Simulation summary

Ca₃BN₃ (P4/mmm), +2.25% uniaxial strain along [100]
functional: DFT-PBEsol
remark: doubtful
harmonic average of the effective mass of holes over crystal directions: 0.616 m_e

Zn5Se4Te (I-4m2)
functional: DFT-r2SCAN
harmonic average of the effective mass of holes over crystal directions: 0.296 m_e

ordered Cd₀.₅Zn₀.₅Te (P3m1), +0.75% biaxial strain in the (0001) plane
functional: mBJ
harmonic average of the effective mass of holes over crystal directions: 0.376 m_e

Y₂InGaO₆ (P6̄m2), -1% uniaxial strain along [11-20]
functional: DFT-r2SCAN
harmonic average of the effective mass of holes over crystal directions: 1.254 m_e
strain energy: 0.667 meV atom⁻¹
σ_uniaxial (tensile > 0): -1.621 GPa

InGaAl2P4 (Cm), -4.5% biaxial strain in the (001) plane
functional: DFT (LDA)
harmonic average of the effective mass of holes over crystal directions: 0.272 m_e

GaSc₂BN₄ (P3m1)
functional: DFT-PBE
harmonic average of the effective mass of holes over crystal directions: 0.629 m_e

YSc3AlInN6 (Pmm2), +1.6% uniaxial strain along [100]
functional: DFT (LDA)
remark: doubtful
harmonic average of the effective mass of holes over crystal directions: 0.461 m_e

ordered Sn₀.₅Si₀.₅O₂ (C222₁)
functional: optB88-vdW
harmonic average of the effective mass of holes over crystal directions: 3.479 m_e

Mg2SSe (R-3m)
functional: DFT (LDA)
harmonic average of the effective mass of holes over crystal directions: 0.395 m_e

Ga₅AlP₅As (Cm), +0.5% biaxial strain in the (001) plane
functional: DFT (LDA)
harmonic average of the effective mass of holes over crystal directions: 0.237 m_e
strain energy: 0.448 meV atom⁻¹
average in-plane stress (σ_xx + σ_yy)/2 (tensile > 0): 0.790 GPa

Pb2HfTiO6 (P4mm)
functional: DFT-PBE
harmonic average of the effective mass of holes over crystal directions: 0.552 m_e

ZrTiO4 (Pc)
functional: SCAN
remark: doubtful
harmonic average of the effective mass of holes over crystal directions: 2.815 m_e

SiO₂ (P6₂22)
functional: DFT (LDA)
remark: doubtful
harmonic average of the effective mass of holes over crystal directions: 2.992 m_e

Al₃PAs₂ (Cm)
functional: WC
harmonic average of the effective mass of holes over crystal directions: 0.266 m_e
total energy with respect to the Imm2-ordered phase: 1.798 meV atom⁻¹

ordered NaI₀.₇₅Cl₀.₂₅ (Pm3̄m)
functional: DFT-PBE
harmonic average of the effective mass of holes over crystal directions: 0.883 m_e
Hill shear modulus: 9.06 GPa
E_Hill: 22.94 GPa
C11: 31.68 GPa
C12: 8.62 GPa

alpha-PbO, +2.25% biaxial strain in the (001) plane
functional: DFT (LDA)
remark: doubtful
harmonic average of the effective mass of holes over crystal directions: 1.991 m_e

GaAlN2 (P3m1), +2% biaxial strain in the (0001) plane
functional: DFT (LDA)
harmonic average of the effective mass of holes over crystal directions: 0.737 m_e

ZrSnHf₂Si₂O₁₂ (C2), -3% uniaxial strain along [010]
functional: DFT (LDA)
remark: doubtful
harmonic average of the effective mass of holes over crystal directions: 3.066 m_e

Sr₂SnZrO₆ (Amm2)
functional: vdW-DF-C09
harmonic average of the effective mass of holes over crystal directions: 1.348 m_e

HfSnO₄ (P4̄m2)
functional: DFT-PBE
harmonic average of the effective mass of holes over crystal directions: 1.722 m_e

Na2TaNbO6 (R-3), -1% uniaxial strain along [0001]
functional: DFT-PBE
remark: doubtful
harmonic average of the effective mass of holes over crystal directions: 3.571 m_e

Na₂Be₃S₄ (P6̄m2), +2.4% biaxial strain in the (0001) plane
functional: DFT-PBEsol
remark: doubtful
harmonic average of the effective mass of holes over crystal directions: 0.783 m_e

wurtzite GaP (P63mc)
functional: PW91
harmonic average of the effective mass of holes over crystal directions: 0.264 m_e
expt.: GaP (phase not stated): hole mass 0.6 m_e (4 K)

LaYAl₂O₆ (P4/mmm)
functional: DFT-PBE
remark: doubtful
harmonic average of the effective mass of holes over crystal directions: 0.863 m_e